Calculated properties

bare Pd(111), C atom (in C2H5Ga; bonded to 2 H, C and Ga) of reacted GaEt3 (split into C2H5Ga (on Pd) and 2 × C2H5 (on Pd)), coverage 0.95 per nm²
functional: PBEsol ΔSCF on r²SCAN+rVV10 geometries
remark: not checked against measurements; other products may be lower
core-level C 1s binding-energy shift (relative to C bonded to 2 H, C and Ga in gaseous GaEt3, after adding the adsorbate-free surface's work function): -0.40 eV

aqueous cleavage of the Si-C bond of Si(OH)F2-CH2SiH3 (a cluster model of SiC or SiCO) by F⁻ with NH4⁺, with 3 extra water molecules treated explicitly, 1 mol L⁻¹ preassembled etchant, via an associative pathway
functional: r²SCAN-D4/SMD//B3LYP-D4
remark: this method missed its lab check; B3LYP-D4 and ωB97M-V disagree, so the saddle may be misplaced
largest free energy barrier at 25 °C measured from the reactants or any preceding minimum: 121.8 kJ mol⁻¹
decadic logarithm of the Eyring–Polanyi rate per bond in s⁻¹ at 25 °C with the pre-formed etchant complex at 1 mol dm⁻³: -8.5

Ge [Fd-3m], brittle cleavage parallel to the (100) crystallographic plane, interlayer spacing 1.42 Å at the cleavage plane
functional: r²SCAN
cleavage stress σ at an opening of 0.15 Å (unrelaxed): 9.81 GPa
cleavage stress σ at an opening of 0.3 Å (unrelaxed): 17.6 GPa
cleavage stress σ at an opening of 0.45 Å (unrelaxed): 23.0 GPa
cleavage stress σ at an opening of 0.6 Å (unrelaxed): 24.3 GPa
cleavage stress σ at an opening of 0.8 Å (unrelaxed): 22.8 GPa
cleavage stress σ at an opening of 1.05 Å (unrelaxed): 18.2 GPa

substitutional Cl on an outer-layer S site of a free-standing TiS3 monolayer
functional: rev-vdW-DF2
remark: a carrier spreads over the cell; a lower bound, as the guest's own compounds aren't counted; not checked against measurements
E_form of the neutral defect, Ti-rich, Cl reference: Cl2 gas: -1.38 eV
E_form of the neutral defect, S-rich, Cl reference: Cl2 gas: 0.00 eV

clean Pt(111) surface, C atom (in C5O5W; bonded to O and W, and to Pt of the surface; one of 3 alike) of the adsorbed product of the step W(CO)6 → W(CO)5* + CO*, adsorption density 0.94 nm⁻²
functional: PBEsol ΔSCF on r²SCAN+rVV10 geometries
remark: its lab check passed, but had no case like this; the program warned about the relaxation's electronic state; the product may have lower forms
C 1s BE (vs. E_F, one-point calibration to experiment): 285.53 eV

non-crystalline As2Se3, one N2 molecule, single-cell bottleneck, center-to-nearest-atom distance 2.36 Å in the pristine glass, closest approach 2.76 Å between N and Se
functional: r²SCAN+rVV10
remark: not checked against measurements; a learned potential made the glass; one of the path's saddles is unconfirmed, so the barrier may be too low; a lower path may be missing
gas permeation barrier, taken as the maximum insertion energy along the easiest path through the glass with respect to the free gas: 1.04 eV
diffusion energy barrier ΔE_diff (top of the easiest pathway through the glass, with the lowest-energy site as zero): 1.14 eV
ZPVE contribution to the permeation energy barrier: 0.04 eV

a-HfO2/a-In2O3 stack, In atom (bonded to 5 O at 2.07 to 2.43 Å; 2.5 Å from the defect's centre; 3.1 Å into the amorphous In2O3 from the interface) at an O vacancy (charge +2; 1.3 Å into the amorphous In2O3 from the interface) in a stack
functional: HSE06 ΔSCF
remark: atoms' shifts narrowly missed their lab check; one small model of the interface; includes a wider rearrangement of the stack
ΔE_B(In 3d) referenced to the average line position inside the a-In2O3 layer without the defect: 0.58 eV

amorphous In-Zn oxide (In:Zn = 5:1), O atom (bonded to 3 In; 3.68 Å from the defect) at an O vacancy with one H 3.4 Å away (charge -1; as H on metal; the missing O was bonded to 3 In and 1 Zn; the metals nearest to the vacant site are In at 1.7 Å, In at 2.0 Å, In at 2.4 Å, In at 2.5 Å and Zn at 3.7 Å)
functional: LAK on r²SCAN geometries
remark: such values missed their lab check; a learned potential made the glass; the structure isn't a minimum in HSE06; it may ionize in a larger cell; metals trap two of the electrons, and in HSE06 such forms are almost never as stable as charge +1
C_Q(¹⁷O): 4.88 MHz